{"compound": "In3Se2", "space_group": "R-3m", "method": "r2SCAN+rVV10, for the best-conducting or the mean polarisation", "remark": "above a zero of ε1 at 0.58 eV that is too damped to count", "lowest plasmon excitation energy (polarization-averaged or polarized along the best-conducting direction) [eV]": 13.47}
{"compound": "Zr2NbGe2", "space_group": "P4/mbm", "method": "r2SCAN, for the best-conducting or the mean polarisation", "remark": "above a zero of ε1 at 0.74 eV that is too damped to count", "lowest plasmon excitation energy (polarization-averaged or polarized along the best-conducting direction) [eV]": 18.33}
{"compound": "Bi2InTe4", "space_group": "R-3m", "method": "r2SCAN+rVV10, for the best-conducting or the mean polarisation", "remark": "above a zero of ε1 at 0.44 eV that is too damped to count", "lowest plasmon excitation energy (polarization-averaged or polarized along the best-conducting direction) [eV]": 15.73}
{"compound": "C15b CaMgNi4", "method": "r2SCAN, for the best-conducting or the mean polarisation", "remark": "above a zero of ε1 at 4.28 eV that is too damped to count", "lowest plasmon excitation energy (polarization-averaged or polarized along the best-conducting direction) [eV]": 8.76}
{"compound": "ScNiBC", "space_group": "P4/nmm", "system": "wavelength: 633, thickness: 10", "method": "PBEsol, for the best-conducting or the mean polarisation", "remark": "above a zero of ε1 at 0.47 eV that is too damped to count", "lowest plasmon excitation energy (polarization-averaged or polarized along the best-conducting direction) [eV]": 11.90}
{"compound": "Li2Cu2Si", "space_group": "R-3m", "method": "r2SCAN, for the best-conducting or the mean polarisation", "remark": "above a zero of ε1 at 2.37 eV that is too damped to count", "lowest plasmon excitation energy (polarization-averaged or polarized along the best-conducting direction) [eV]": 15.42}
{"compound": "ZrTa5C6", "space_group": "C2/m", "method": "r2SCAN, for the best-conducting or the mean polarisation", "remark": "above a zero of ε1 at 2.48 eV that is too damped to count", "lowest plasmon excitation energy (polarization-averaged or polarized along the best-conducting direction) [eV]": 23.37}
{"compound": "LaCoSiN", "space_group": "P4/nmm", "method": "r2SCAN, for the best-conducting or the mean polarisation", "remark": "above a zero of ε1 at 1.08 eV that is too damped to count", "lowest plasmon excitation energy (polarization-averaged or polarized along the best-conducting direction) [eV]": 14.55}
{"compound": "In3Se", "space_group": "R-3m", "method": "r2SCAN+rVV10, for the best-conducting or the mean polarisation", "lowest plasmon excitation energy (polarization-averaged or polarized along the best-conducting direction) [eV]": 12.66}
{"compound": "Nb4BeC2", "space_group": "Cmcm", "method": "r2SCAN, for the best-conducting or the mean polarisation", "remark": "above a zero of ε1 at 1.06 eV that is too damped to count", "lowest plasmon excitation energy (polarization-averaged or polarized along the best-conducting direction) [eV]": 21.95}
{"compound": "Hf2Sb3Te", "space_group": "Pnnm", "method": "r2SCAN+rVV10, for the best-conducting or the mean polarisation", "remark": "above a zero of ε1 at 0.97 eV that is too damped to count", "lowest plasmon excitation energy (polarization-averaged or polarized along the best-conducting direction) [eV]": 17.44}
{"compound": "NbNiAs2", "space_group": "Pnma", "method": "r2SCAN, for the best-conducting or the mean polarisation", "remark": "above a zero of ε1 at 0.42 eV that is too damped to count", "lowest plasmon excitation energy (polarization-averaged or polarized along the best-conducting direction) [eV]": 20.98}
{"compound": "Li6Sr5", "space_group": "Cmmm", "method": "r2SCAN, for the best-conducting or the mean polarisation", "lowest plasmon excitation energy (polarization-averaged or polarized along the best-conducting direction) [eV]": 6.04}
{"compound": "Ni6ZnSn", "space_group": "P-6m2", "method": "r2SCAN, for the best-conducting or the mean polarisation", "remark": "above a zero of ε1 at 3.47 eV that is too damped to count", "lowest plasmon excitation energy (polarization-averaged or polarized along the best-conducting direction) [eV]": 14.23}
{"compound": "CuMn2Te4", "space_group": "Fd-3m", "method": "r2SCAN, for the best-conducting or the mean polarisation", "remark": "above a zero of ε1 at 1.58 eV that is too damped to count", "lowest plasmon excitation energy (polarization-averaged or polarized along the best-conducting direction) [eV]": 16.46}
{"compound": "Y3Th", "space_group": "P63/mmc", "method": "r2SCAN, for the best-conducting or the mean polarisation", "lowest plasmon excitation energy (polarization-averaged or polarized along the best-conducting direction) [eV]": 11.96}